Computed values

[r2SCAN] bixbyite O3Sc2, hydrogen diffusing interstitially, charge state +1: migration barrier (in all three dimensions) = 0.93 eV
[r2SCAN on a learned potential's paths] periclase (MgO), oxygen diffusing interstitially, path: the easiest: migration barrier = 1.06 eV
[r2SCAN] corundum Al2O3, gold diffusing interstitially, charge state +1 (remark: this method missed its lab check): migration barrier (in all three dimensions) = 1.22 eV
[HSE06] HfO2, Sn migration by the interstitial mechanism, monoclinic, charge +4 (remark: this method missed its lab check): migration barrier (within the (-1 0 2) plane) = 2.49 eV
[r2SCAN] zincblende InP, manganese diffusing interstitially, charge state +2, unpaired electrons: 5: migration barrier (in all three dimensions) = 1.00 eV
[HSE06] bixbyite O3Y2, aluminum diffusing interstitially, charge state +1 (remark: this method missed its lab check): migration barrier (in all three dimensions) = 0.81 eV
[r2SCAN] 3C-CSi, diffusion of the Ga_Si-Va_Si complex, charge state -2, unpaired electrons: 3 (remark: The lowest form has the vacancy as far from the guest as the definition allows, so they may repel, and be kept together only by the definition; If the spin changes on the way, to 1 unpaired electrons, the barrier in r2SCAN could be as low as 3.69 eV; If the spin changes on the way, to 1 unpaired electrons, the barrier in HSE06 could be as low as 3.60 eV; this method missed its lab check): migration barrier (in all three dimensions) = 3.84 eV
[RPA+ on r2SCAN's orbitals] zincblende BN, sulfur diffusing interstitially, charge state +2, unpaired electrons: 2 (remark: If the spin changes on the way, to 0 unpaired electrons, the barrier in r2SCAN could be as low as 4.10 eV; If the spin changes on the way, to 0 unpaired electrons, the barrier in HSE06 could be as low as 4.08 eV; The program warned of lost_moment; this method missed its lab check): migration barrier (in all three dimensions) = 4.80 eV